## IrRh$_2$Co$_2$Pt$_3$ in Fmmm, in the IrRh$_2$Co$_2$Ni$_3$ lattice
PBEsol results
mean distance to the nearest neighbour: 2.540 Å
mean distance from the Pt site to its 12 nearest neighbours: 2.556 Å